Computed values

Task: estimate the HSE06 hybrid DFT result for a neutral Si-site vacancy in Ni3Si (space group #139) (supercell of 32 atoms).
Answer: density of states within about 0.4 eV of the Fermi level 0.525 states/eV per atom

Task: estimate the DFT (PBEsol) result for a substitutional Hf impurity at the Sc site in rock salt ScN (space group #225) (3.7% Hf doping).
Answer: density of states within about 0.4 eV of the Fermi level 0.060 states/eV per atom

Q: What does BEEF-vdW give for a neutral Hf vacancy (site 2 of 2) in Hf3ZrN4 (space group P-6m2) (32-atom cell)?
A: The density of states within about 0.4 eV of the Fermi level is 0.260 states/eV per atom.

Task: estimate the HSE06 hybrid DFT result for a substitutional Na impurity at the Sr site in Sr2Al3Sn (space group #166) (1 of 8 replaced).
Answer: density of states within about 0.4 eV of the Fermi level 0.334 states/eV per atom

Task: estimate the mBEEF result for a neutral Si-site vacancy (site 2 of 5) in SnSi5C4Ge2 (space group #6) (supercell of 24 atoms) (remark: doubtful).
Answer: density of states within about 0.4 eV of the Fermi level 0.121 states/eV per atom

Q: What does rVV10+SOC give for a neutral Hf-site vacancy in HfPd5Zn (space group #123) (supercell of 28 atoms)?
A: The density of states within about 0.4 eV of the Fermi level is 0.756 states/eV per atom.

Q: What does optPBE-vdW give for Ni8In2Bi (space group #123)?
A: The density of states within about 0.4 eV of the Fermi level is 1.010 states/eV per atom.

Task: estimate the DFT (PBEsol) result for a substitutional vanadium impurity at the Zr site in ZrNiCu4 (space group #216) (12.5% V doping).
Answer: density of states within about 0.4 eV of the Fermi level 0.513 states/eV per atom